{"formula": "the gas-phase dissociative electron attachment e⁻ + SiMeBr2 → SiMeBr⁻ + Br", "xc": "B2GP-PLYP-D3(BJ)//ωB97X-D3(BJ)", "remark": "not checked against measurements", "0 K thermochemical limit for the reaction [eV]": 1.73}
{"formula": "zinc-blende gallium phosphide", "sg": "F-43m, No. 216", "case": "Mo-for-Ga substitution, -1 charge state, excluding phonon scattering by free carriers", "xc": "PBEsol (partly with r2SCAN force constants) + T-matrix and Boltzmann transport", "remark": "the same calculation in r2SCAN missed its lab check on dopants that give free carriers; the defect's scattering is probably a little low; from a small supercell, whose images affect the defect strongly", "κ_L at 300 K with 1 × 10¹⁷ defects/cm³ [W m-1 K-1]": 96.9, "lattice thermal conductivity at 300 K for a defect concentration of 1 × 10¹⁸ cm⁻³ [W m-1 K-1]": 96.3, "lattice thermal conductivity (LTC) with 1 × 10^19 defects/cm^3 at T = 300 K [W m-1 K-1]": 91.1, "κ_L at 300 K with 1 × 10²⁰ defects/cm³ [W m-1 K-1]": 65.9, "phononic thermal conductivity at 300 K with 1 × 10²¹ defects per cubic centimetre [W m-1 K-1]": 32.1}
{"formula": "e + MoOI2 → O + MoI2+ + 2e (dissociative ionization, gas phase)", "xc": "CCSD(T)//ωB97X-D3(BJ)", "remark": "not checked against measurements; some of this molecule's thresholds have a large triples correction", "0 K thermochemical limit for the reaction [eV]": 14.79}
{"formula": "the gas-phase dissociative electron attachment e⁻ + Ru(dmae) → Ru + dmae⁻", "case": "dmae: 2-dimethylaminoethoxo", "xc": "PBE0-D3(BJ)//ωB97X-D3(BJ)", "remark": "not checked against measurements; a ground state's spin is unsure; an atom's spin-orbit lowering may be too small", "0 K thermochemical limit for the reaction [eV]": 1.37}